DFT results

We ran r2SCAN+D3(BJ)-ATM on MgCd2Zn3Se6 (Cm) and found that its computed Eg is 1.58 eV.

When Sr2RuRhGe2 (P-4m2) is calculated with DFT (PBEsol) (remark: without LO-TO splitting), the highest optical phonon frequency at Γ is 254 cm⁻¹.

When Sr2RuInO6 (Fm-3m) (on the lattice of Sr2RuAlO6) is calculated with r2SCAN meta-GGA (remark: without LO-TO splitting), the highest optical phonon frequency at Γ is 1023 cm⁻¹.

When Sc2AlHg (Fm-3m) is calculated with MS2, the cell volume per atom is 20.5 Å3/atom.

We ran HSE06+D3(BJ) on Si3GeTe4I4 (P1) ((010) biaxial strain, ε = -0.75%) and found that its cell volume per atom is 33.0 Å3/atom.

When MgZnO2 (P4/nmm) is calculated with mBJ, the computed Eg is 3.84 eV. In experiments on Mg0.5Zn0.5O (alloy), the band gap is 4.5 eV (film).

We ran DFT (PBEsol) on tellurium(IV) oxide (Fdd2) ((001) biaxial strain, ε = +3%) and found that its ε(0) is 22.9. When unstrained TeO2 (paratellurite, P41212) is measured, the static permittivity is 23.44 (single crystal, 300 K).

We ran r2SCAN meta-GGA on LaTi2InC (P4/mmm) (remark: doubtful: the cells may be in different spin or electronic states, so their differences needn't come from the stated change; without LO-TO splitting) and found that its highest optical phonon frequency at Γ is 489 cm⁻¹.

When chalcopyrite AgFeSe2 (I-42d) is calculated with DFT-LDA, the largest on-site spin moment is 3.239 μB.

When BeCdSi2P4 (I-4) is calculated with GLLB-SC, the effective mass of electrons is 0.36 m₀.

When TiCu2Al (F-43m) (using the TiCu2Ga cell parameters) is calculated with SevenNet-0 (machine-learned potential), the softest optical mode frequency at q = 0 (negative if unstable) is 128.0 cm⁻¹.

We ran r2SCAN meta-GGA on SrRu2GeAs (I4mm) ((001) biaxial strain, ε = +2%) and found that its DOS within ~0.2 eV of EF is 0.466 states/eV per atom, its strain energy is 10.73 meV atom⁻¹ and its avg. in-plane stress (+ = tension) is 4.489 GPa.